First-principles data

Crystal, Space group, Method, Formation enthalpy [eV atom⁻¹]
trirutile CoTa2O6, -, r2SCAN+U, -2.81
CaRu2Se5, Cmc21, r2SCAN, -0.92
AgTaSb2S6, No. 4, r2SCAN+rVV10, -0.55
GeW2O7, No. 4, r2SCAN+U+rVV10, -2.03
CsK6NaGe4Si4, Pbca, r2SCAN, -0.23
Ca3ScAlSb4, Pnma, r2SCAN+rVV10, -1.00
BaNi3Se4, No. 14, r2SCAN, -0.75
BiIrSbO7, No. 2, r2SCAN+rVV10, -1.14
Cs2Pt, No. 164, r2SCAN, -0.01
Li2MnSiO4, Pc, HSE06, -2.48
Cu3Ge2Sb5, No. 1, r2SCAN+rVV10, 0.05
MnAl2VS5, No. 10, r2SCAN, -1.21
KNaBa2CrRu2TaO12, No. 67, r2SCAN, -2.24
ZrGaSi2, Cmcm, r2SCAN, -0.42
Zr3Ti2Mn3, R3m, r2SCAN, -0.07
TeO2F2, No. 109, r2SCAN, -1.51